Calculations on Ge2ZrNbO6 (space group Pmm2) with MACE-MPA-0 (machine-learned potential) yield a formation enthalpy of -2.18 eV atom⁻¹.